DFT results

## Cl occupying the oxygen site in underdense a-InGaZnO4 (ρ = 5.24 g cm⁻³), mean over sites, Fermi level at the conduction band minimum, against ½Cl2 and ½O2
HISS results
remark: a learned potential made the glass; not checked against measurements
defect formation energy E^f[X^q] for q = +1: 2.02 eV